Simulation summary

When an O atom (bonded to 1 In, 1 Ga and 1 Zn; 3.36 Å from the defect) at interstitial H (charge -1; as a hydroxyl; nearest metals Zn at 2.1 Å, Ga at 2.3 Å, Ga at 2.5 Å, In at 2.9 Å and In at 3.2 Å) in amorphous InGaZnO4 cooled from the melt at 270 K/ps is calculated with DFT (r2SCAN) (remark: such values missed their lab check; a learned potential made the glass; metals trap two of the electrons, and in HSE06 such forms are almost never as stable as charge +1; includes a lasting rearrangement of the glass), the ¹⁷O quadrupolar coupling constant C_Q is 3.89 MHz and the EFG tensor asymmetry is 0.66.
We ran DFT (r2SCAN) on an O atom (bonded to 1 In, 1 Ga and 2 Zn at 1.86 to 2.19 Å) in amorphous InGaZnO_x (In/Ga/Zn molar ratio 1/3/6) (defect-free, quenched sample 4) (remark: such values missed their lab check; a learned potential made the glass) and found that its ¹⁷O quadrupolar coupling constant C_Q is 3.56 MHz and its EFG tensor asymmetry is 0.43.
When an O atom (bonded to 4 In at 2.06 to 2.34 Å) in amorphous-phase In2O3 (defect-free, quenched sample 3) is calculated with r2SCAN with semicore states (remark: such values missed their lab check; a learned potential made the glass), the ¹⁷O quadrupolar coupling constant C_Q is 2.74 MHz.
When an O atom (bonded to 3 In and 1 Zn; 2.70 Å from the defect) at an O vacancy holding one H (charge +1; as H on metal; the missing O was bonded to 2 In and 2 Zn; nearest metals Zn at 1.7 Å, In at 2.5 Å, In at 2.7 Å, Zn at 2.8 Å and Ga at 3.1 Å) in amorphous InGaZnO_x (In/Ga/Zn molar ratio 5/1/3) is calculated with HSE06 on r2SCAN geometries (remark: such values missed their lab check; a learned potential made the glass; includes a lasting rearrangement of the glass), the ¹⁷O quadrupolar coupling constant C_Q is 1.77 MHz.